Computed values

Formula	Symmetry	Case	Functional	Calculated band gap [eV]
CCl3F3Si	C2/m	at 6 GPa	HSE06+D3	7.60
Mg2MnCl6	C2/m	spins alternating (110) planes	r2SCAN+rVV10	3.54